First-principles data

Compound; Theory; Result
a Σ3(112) grain boundary in Rh with S in hole 1 and Cl in hole 3; HSE06 (our DFT code, on a learned potential's structure, coarse mesh); "segregation energy per defect -1.11 eV; grain boundary formation energy -0.95 J/m^2"
oxygen on a monolayer of Sc on Sc on Zr(0001); BEEF-vdW (VASP, free layers: 2, k points: 12, layers: 4); "O adsorption energy at 1/4 ML coverage -6.14 eV; O adsorption energy (θ = 1/4 → 1/2 ML) -6.11 eV"
O hopping along Si⁰-Si³⁺-O at a Si(111)/SiO2 interface, model E (entry 15: Si-Si 2.37 Å, Si-O-Si 124°) at -1.5% strain with charge +1; hybrid DFT (HSE06); hop reaction energy (EFS − EIS) 5.93 eV
oxygen adsorbed on an Ir bilayer on Os(0001) at a strain of +2.45%; the mean of r2SCAN and BEEF-vdW; "O adsorption energy at 1/4 ML coverage -1.97 eV; ΔWF at 1/4 ML coverage 0.11 eV; E(swapped) − E(unswapped) for the top two layers under oxygen 0.00 eV atom⁻¹"